{"formula": "In1 Sb1 Se1 Te2", "sg": "C2/m", "xc": "HSE06+D3(BJ)", "formation energy from the elements [eV per atom]": -0.3}
{"formula": "ordered NaMgP0.5Sb0.5", "sg": "P4mm", "xc": "PET-OMat-S (machine-learned potential)", "formation energy from the elements [eV per atom]": -0.5}